Simulation summary

We ran B3LYP-D4/C-PCM with no outer waters on the aqueous species Ce(C$_{6}$H$_{4}$O$_{2}$)$_{2}$(C$_{6}$H$_{5}$O$_{2}$)(OH)³⁻ (roughly octahedral, doublet, ligand bound by 5 phenolic O, protonated at phenolic O; ligand, in any protonation state: catecholate) and found that its bond distance d(O–H) for the H with the most positive atomic charge is 1.011 Å, its zero-point energy is 729.4 kJ/mol and its coordination number of cerium is 6. When aqueous [Sn(C6H4O7)(H2O)]²⁻ (distorted seesaw, singlet, ligand bound by 1 alcohol O and 2 carboxyl O; ligand, in any protonation state: citrate) is calculated with B3LYP-D4/C-PCM with no outer waters, the bond distance d(O–H) for the H with the most positive atomic charge is 0.969 Å, the zero-point energy is 338.0 kJ/mol and the coordination number of tin is 4. When aqueous [Hf(C2H4NO2)2(OH)3]⁻ (pentagonal bipyramidal, singlet, ligand bound by 2 amine N and 2 carboxyl O; ligand, in any protonation state: glycinate) is calculated with B3LYP-D4/C-PCM with no outer waters, the bond distance d(O–H) for the H with the most positive atomic charge is 0.965 Å, the zero-point energy is 464.6 kJ/mol and the coordination number of hafnium is 7. We ran B3LYP-D4/C-PCM with no outer waters on [CeF2(OH)(H2O)5]+ in aqueous media (dodecahedral, singlet) and found that its bond distance d(O–H) for the H with the most positive atomic charge is 0.971 Å, its zero-point energy is 352.7 kJ/mol and its coordination number of cerium is 8. When aqueous [TaO(C2H4NO2)(OH)4]²⁻ (distorted octahedral, singlet, ligand bound by 1 amine N; ligand, in any protonation state: glycinate) is calculated with B3LYP-D4/C-PCM with no outer waters, the bond distance d(O–H) for the H with the most positive atomic charge is 0.967 Å, the zero-point energy is 322.8 kJ/mol and the coordination number of tantalum is 6. When [V(C$_{4}$H$_{4}$O$_{6}$)(H$_{2}$O)$_{4}$]+ in water (octahedral, triplet, ligand bound by 1 alcohol O and 1 carboxyl O, protonated at alcohol O and carboxyl O; ligand, in any protonation state: L-tartrate) is calculated with B3LYP-D4/C-PCM with no outer waters, the bond distance d(O–H) for the H with the most positive atomic charge is 0.972 Å, the zero-point energy is 507.6 kJ/mol and the coordination number of vanadium is 6. We ran B3LYP-D4/C-PCM with no outer waters on aqueous [MoOF(OH)3(H2O)]⁻ (distorted octahedral, doublet) and found that its bond distance d(O–H) for the H with the most positive atomic charge is 0.970 Å, its zero-point energy is 177.5 kJ/mol and its coordination number of molybdenum is 6. When aqueous [Ce(H3SiO4)(OH)(H2O)6]²⁺ (square antiprismatic, singlet, ligand bound by 1 O, protonated at O ×3; ligand, in any protonation state: silicate) is calculated with B3LYP-D4/C-PCM with no outer waters, the bond distance d(O–H) for the H with the most positive atomic charge is 0.971 Å, the zero-point energy is 535.3 kJ/mol and the coordination number of cerium is 8. When [Cu(H$_{2}$P$_{2}$O$_{7}$)(H$_{2}$O)$_{2}$]− in water (distorted T-shaped, singlet, ligand bound by 1 phosphoryl O, protonated at phosphoryl O ×2; ligand, in any protonation state: pyrophosphate) is calculated with B3LYP-D4/C-PCM with no outer waters, the bond distance d(O–H) for the H with the most positive atomic charge is 0.971 Å, the zero-point energy is 265.8 kJ/mol and the coordination number of copper is 3. We ran B3LYP-D4/C-PCM with no outer waters on [AsO$_{2}$(H$_{3}$SiO$_{4}$)$_{2}$]− in water (tetrahedral, singlet, ligand bound by 2 O, protonated at O ×6; ligand, in any protonation state: silicate) and found that its bond distance d(O–H) for the H with the most positive atomic charge is 0.970 Å, its zero-point energy is 270.3 kJ/mol and its coordination number of arsenic is 4. When [RuO$_{2}$(C$_{4}$H$_{4}$O$_{6}$)(H$_{2}$O)](aq) (trigonal bipyramidal, triplet, ligand bound by 1 alcohol O and 1 carboxyl O, protonated at alcohol O and carboxyl O; ligand, in any protonation state: L-tartrate) is calculated with B3LYP-D4/C-PCM with no outer waters, the bond distance d(O–H) for the H with the most positive atomic charge is 0.975 Å, the zero-point energy is 326.1 kJ/mol and the coordination number of ruthenium is 5. When aqueous-phase [Rh(C$_{2}$H$_{3}$O$_{2}$)(H$_{2}$O)$_{5}$]2+ (octahedral, singlet, ligand bound by 1 carboxyl O; ligand, in any protonation state: acetate) is calculated with B3LYP-D4/C-PCM with no outer waters, the bond distance d(O–H) for the H with the most positive atomic charge is 0.976 Å, the zero-point energy is 474.1 kJ/mol and the coordination number of rhodium is 6. When [Ce(C$_{2}$H$_{5}$O$_{7}$P$_{2}$)(H$_{2}$O)$_{6}$](aq) (dodecahedral, doublet, ligand bound by 2 phosphoryl O, protonated at alcohol O and phosphoryl O; ligand, in any protonation state: 1-hydroxyethane-1,1-diphosphonate) is calculated with B3LYP-D4/C-PCM with no outer waters, the bond distance d(O–H) for the H with the most positive atomic charge is 0.970 Å, the zero-point energy is 629.6 kJ/mol and the coordination number of cerium is 8.